Calculated properties

Task: estimate the PET-MAD-S 1.6 (machine-learned potential) result for GaPd2Zr (P6_3/mmc).
Answer: G_VRH 51.08 GPa, Young's modulus (Voigt–Reuss–Hill average) 137.7 GPa, elastic stiffness constant C11 230.6 GPa, elastic stiffness constant C12 132.6 GPa, elastic stiffness constant C13 93.50 GPa and elastic stiffness constant C33 254.4 GPa

Q: What does MACE-MPA-0 (machine-learned potential) give for Sn4CuNi2 (R-3m)?
A: The G_VRH is 35.63 GPa, the Young's modulus (Voigt–Reuss–Hill average) is 93.26 GPa, the elastic stiffness constant C11 is 124.4 GPa, the elastic stiffness constant C12 is 59.62 GPa, the elastic stiffness constant C13 is 57.49 GPa and the elastic stiffness constant C33 is 133.5 GPa.

Q: What does DFT (r2SCAN) give for ScSH (P-6m2)?
A: The G_VRH is 87.50 GPa, the Young's modulus (Voigt–Reuss–Hill average) is 208.2 GPa, the elastic stiffness constant C11 is 234.8 GPa, the elastic stiffness constant C12 is 66.94 GPa and the elastic stiffness constant C13 is 38.15 GPa.

Q: What does PET-MAD-S 1.6 (machine-learned potential) give for Ni2La3S6 (I4/mmm)?
A: The G_VRH is 29.54 GPa, the Young's modulus (Voigt–Reuss–Hill average) is 78.29 GPa, the elastic stiffness constant C11 is 117.8 GPa, the elastic stiffness constant C12 is 73.45 GPa, the elastic stiffness constant C13 is 40.55 GPa and the elastic stiffness constant C33 is 128.4 GPa.

Q: What does MACE-MPA-0 (machine-learned potential) give for B5P2AsSb2 (P1) (P1 order with 56% unlike pairs)?
A: The G_VRH is 58.51 GPa, the Young's modulus (Voigt–Reuss–Hill average) is 154.0 GPa, the largest normal-mode wavenumber at the simulation cell's Brillouin-zone center is 506.5 cm-1, the energy relative to the C2 ordering is 6.394 meV per atom, the Poisson's ratio from the Hill-averaged bulk and shear moduli is 0.316 and the Vickers hardness HV from an empirical formula is 8.834 GPa.

Q: What does SevenNet-l3i5 (machine-learned potential) give for CaSbO3 (C2/m) (on the lattice of SrSbO3)?
A: The G_VRH is 41.32 GPa, the Young's modulus (Voigt–Reuss–Hill average) is 108.5 GPa, the Poisson's ratio from the Hill-averaged bulk and shear moduli is 0.313, the longitudinal wave velocity of the polycrystalline aggregate is 5.675 km s⁻¹, the polycrystalline transverse sound velocity is 2.960 km s⁻¹ and the elastic-constant Debye temperature TD is 401.8 K.

Task: estimate the hybrid DFT (HSE06) result for BiInAg4 (F-43m) (remark: doubtful).
Answer: G_VRH 14.07 GPa, Young's modulus (Voigt–Reuss–Hill average) 39.52 GPa, elastic stiffness constant C11 84.64 GPa, elastic stiffness constant C44 15.82 GPa, Poisson's ratio from the Hill-averaged bulk and shear moduli 0.404 and longitudinal wave velocity of the polycrystalline aggregate 2.981 km s⁻¹

Q: What does MACE-MPA-0 (machine-learned potential) give for Ba4Al2Ge2AsP (Pm) (remark: doubtful: it relaxed to a cell whose proportions differ from the given one's by over 8%)?
A: The G_VRH is 14.43 GPa, the Young's modulus (Voigt–Reuss–Hill average) is 38.02 GPa, the Poisson's ratio from the Hill-averaged bulk and shear moduli is 0.318, the longitudinal wave velocity of the polycrystalline aggregate is 3.568 km s⁻¹, the polycrystalline transverse sound velocity is 1.845 km s⁻¹ and the elastic-constant Debye temperature TD is 190.8 K.

Task: estimate the DFT (PBEsol) result for Pb2Rb2PAs (P3m1).
Answer: G_VRH 13.65 GPa, Young's modulus (Voigt–Reuss–Hill average) 34.32 GPa, elastic stiffness constant C11 46.26 GPa, elastic stiffness constant C12 16.48 GPa and elastic stiffness constant C13 14.23 GPa

Q: What does DFT (r2SCAN) give for CaSbAsO6 (P312)?
A: The G_VRH is 64.06 GPa, the Young's modulus (Voigt–Reuss–Hill average) is 163.4 GPa, the elastic stiffness constant C11 is 293.3 GPa, the elastic stiffness constant C12 is 127.5 GPa and the elastic stiffness constant C13 is 58.81 GPa.

Q: What does MACE-MPA-0 (machine-learned potential) give for GaNiPtPd (P4/nmm)?
A: The G_VRH is 59.13 GPa, the Young's modulus (Voigt–Reuss–Hill average) is 160.1 GPa, the elastic stiffness constant C11 is 242.6 GPa, the elastic stiffness constant C12 is 145.9 GPa, the elastic stiffness constant C13 is 162.1 GPa and the elastic stiffness constant C33 is 214.3 GPa.

Q: What does PET-OMat-S (machine-learned potential) give for Mg3HgS3Te (R3m)?
A: The G_VRH is 14.44 GPa, the Young's modulus (Voigt–Reuss–Hill average) is 39.24 GPa, the elastic stiffness constant C11 is 67.20 GPa, the elastic stiffness constant C12 is 33.83 GPa, the elastic stiffness constant C13 is 34.01 GPa and the elastic stiffness constant C33 is 78.66 GPa.